DFT results

tetragonal zircon BiVO₄ (#141), zirconium replacing bismuth (Zr_Bi), substituted fraction x = 1/6 / optB88-vdW (remark: doubtful: it includes the strain energy of another functional's geometry) / substitution energy: -5.0 eV
Sb₄Te₃ (#12), lead replacing antimony (Pb_Sb) (site 4 of 4), substituted fraction x = 1/24 / HSE06+D3(BJ) / substitution energy: -0.6 eV
Ni₄AuAl₃ (#123), indium replacing aluminum (In_Al) (site 1 of 3), substituted fraction x = 1/12 / HSE06 / substitution energy: 1.7 eV
Be₂Si₂P₃As (#5), antimony replacing arsenic (Sb_As), substituted fraction x = 1/6 / PBEsol / substitution energy: 1.0 eV
Sr₃BiO₆ (#148), tin replacing bismuth (Sn_Bi), substituted fraction x = 1/4 / HSE06 (remark: doubtful: it includes the strain energy of another functional's geometry) / substitution energy: 0.1 eV
SrMgIrGe₂ (#119), antimony replacing germanium (Sb_Ge), substituted fraction x = 1/10 / r2SCAN+SOC (remark: doubtful: it includes the strain energy of another functional's geometry) / substitution energy: -0.2 eV
ZnGaNO (#29), phosphorus replacing nitrogen (P_N), substituted fraction x = 1/8 / r2SCAN+rVV10 / substitution energy: 1.8 eV
MgCd4S3Se2 (Cm), Bi substituting for Cd (next to 4 Se), 1 in 12 / rev-vdW-DF2 (remark: doubtful: it includes the strain energy of another functional's geometry) / substitution energy: 2.0 eV